First-principles data

Formula	Symmetry	Case	Method	Remark	Result
AgAl₂Y	C2/m	neutral Y vacancy (16-fold site), 36-atom cell	r2SCAN	-	mean radial shift ⟨Δr⟩ of the defect's first neighbours (negative if inward) -0.013 Å; largest displacement magnitude among host-lattice atoms 0.150 Å
BaCd	-	(110) film, about 9 Å thick	HSE06	-	average DOS within approximately ±0.2 eV of the Fermi level 0.651 states/eV per atom
Mo₂SSeTe₂	Cm	2D sheet, 1 layer	r2SCAN+D3(BJ)	doubtful	E_vac − E_VBM 5.33 eV
AlB2N3	P63/mcm	sheet, 3 layers	N12	-	E_vac − E_VBM 5.08 eV